rock-salt rubidium hydride in Fm-3m, cubic, (110)-oriented surface, 8.4 Å thick by HSE06@PBE => electron affinity χ 0.80 eV
WSe2, neutral Se vacancy in a sheet, 36-atom cell by DFT-HSE06 (remark: doubtful) => electron affinity χ 3.73 eV
Ga3As2P in I-4m2, tetragonal, (100)-oriented surface, 6.0 Å thick by DFT-r2SCAN => electron affinity χ 4.82 eV
B3 zinc monoxide, (110)-oriented surface, 8.2 Å thick by PBE+D4 => electron affinity χ 4.74 eV; vs experiment: ZnO (phase not stated): electron affinity 4.1 eV (from conduction band level relative to vacuum)
half-Heusler CdLiAs in F-43m, cubic, (110)-oriented surface, 8.9 Å thick by DFT-r2SCAN => electron affinity χ 3.57 eV
wurtzite boron monophosphide, (10-10)-oriented surface, 8.3 Å thick by DFT-PBEsol => electron affinity χ 4.52 eV
monoclinic KO3Cl, (010)-oriented surface, 16.8 Å thick by r2SCAN+D3(BJ) => electron affinity χ 1.26 eV
Si2GeC in Cm, monoclinic, (010)-oriented surface, 6.9 Å thick by optB88-vdW => electron affinity χ 4.32 eV